Computed values

* C12H8O2S (space group C2/c), at 1.5 GPa: r2SCAN+D3(BJ) hole mass (harmonic mean over directions) 2.362 m_e
* lanthanum tantalate (LaTaO4) (space group Pbca), -1.2% biaxial strain in the (001) plane: r2SCAN+SOC hole mass (harmonic mean over directions) 0.899 m_e, energy relative to the unstrained cell 4.163 meV/atom, mean in-plane stress, positive in tension -4.166 GPa
* AgC6F5 (space group Cmcm), +3.38% shear strain between [001] and [100]: LDA hole mass (harmonic mean over directions) 1.051 m_e
* Hf1 O8 Si1 Sn2 (space group Pmm2): r2SCAN hole mass (harmonic mean over directions) 1.989 m_e, energy relative to the Immm order 20.17 meV/atom
* Na2SiS3 (space group Cmc21): PBEsol hole mass (harmonic mean over directions) 1.246 m_e
* magnesium orthogermanate (Mg2GeO4) (space group C2/m), on the lattice of Mg2SnO4: LDA (remark: doubtful: a control may not isolate what it is meant to, or may not be quite as described) hole mass (harmonic mean over directions) 2.598 m_e
* Al4 La1 O9 Sc1 (space group Cm): r2SCAN (remark: doubtful) hole mass (harmonic mean over directions) 3.450 m_e
* Ba2 Ge1 Hf1 O6 (space group P4/mmm): PBEsol (remark: doubtful) hole mass (harmonic mean over directions) 1.117 m_e
* GeSb4S7 (space group P-3m1): GLLB-SC hole mass (harmonic mean over directions) 0.583 m_e
* S2 Sc2 Se1 (space group Immm), +4.5% shear strain between [001] and [100]: WC hole mass (harmonic mean over directions) 0.335 m_e
* Ba1 Br1 S1 (space group C2/m): PBEsol (remark: doubtful: two programs disagree under PBEsol) hole mass (harmonic mean over directions) 2.701 m_e
* HP-clinoenstatite magnesium metasilicate, -1% biaxial strain in the (100) plane: r2SCAN (remark: doubtful) hole mass (harmonic mean over directions) 2.505 m_e